First-principles data

DFT-PBEsol gives a neutral K interstitial in KNiIrCl6 (P312) (27-atom cell) a calculated largest gap near EF of 1.177 eV and a calculated energy gap between occupied and unoccupied states of 0.000 eV.
hybrid DFT (HSE06) gives a neutral Ga vacancy (site 3 of 3) in Ga5AlP2Sb4 (P1) (24-atom cell) a calculated largest gap near EF of 0.693 eV and a calculated energy gap between occupied and unoccupied states of 0.000 eV.
hybrid DFT (HSE06) gives a neutral Ti vacancy in FeTi2O5 (P-1) (32-atom cell) (remark: doubtful: two programs disagree under PBEsol) a calculated largest gap near EF of 3.410 eV, a calculated energy gap between occupied and unoccupied states of 3.410 eV and a net spin magnetic moment per cell of 0.000 μ_B.
DFT (r2SCAN) predicts that an indium dopant on a silicon site (InSi) in monoclinic ordered ZnSiP0.5As1.5 (C2, #5) (on 1 of 12 sublattice sites) has a calculated largest gap near EF of 1.428 eV and a calculated energy gap between occupied and unoccupied states of 0.000 eV.
DFT (LDA) gives a zinc dopant on a gallium site (ZnGa) (site 2 of 3) in monoclinic In3Ga3S2Te4 (Cm, #8) (on 1 of 9 sublattice sites) a calculated largest gap near EF of 0.614 eV and a calculated energy gap between occupied and unoccupied states of 0.000 eV.
hybrid DFT (HSE06) predicts that trigonal NaLi2LaP2 (P-3m1, #164) has a calculated largest gap near EF of 1.204 eV and a calculated energy gap between occupied and unoccupied states of 1.204 eV.
vdW-DF2 predicts that a neutral hydrogen vacancy (VH) in matlockite-type CaHCl (48-atom supercell) has a calculated largest gap near EF of 3.036 eV and a calculated energy gap between occupied and unoccupied states of 0.987 eV.
HSE06+D3(BJ) gives trigonal ordered Hf0.8Zr0.2S1.2Se0.8 (P3m1, #156) a calculated largest gap near EF of 1.258 eV and a calculated energy gap between occupied and unoccupied states of 1.258 eV.